surface step MoCl4* + H* → MoCl3* + HCl* on an Mo(110) slab carrying 10.7 preadsorbed H atoms per nm², supercell area of 1.12 nm²
functional: r²SCAN+rVV10//rev-vdW-DF2
remark: the same calculation in rev-vdW-DF2 missed its lab check on clean surfaces' barriers; it may split as it lands; the barrier may be too high, as the path starts above the reactants' lowest state; only an estimate, as no saddle converged
transition-state energy relative to the separately adsorbed reactants: 2.86 eV

CH3C(CH)C(CH2)CH3 + O → CH3C(C)C(CH2)CH3 + OH reaction with all species adsorbed on Ru(0001)
functional: r²SCAN+rVV10//rev-vdW-DF2
remark: the same calculation in rev-vdW-DF2 missed its lab check
transition-state energy relative to the separately adsorbed reactants: 1.57 eV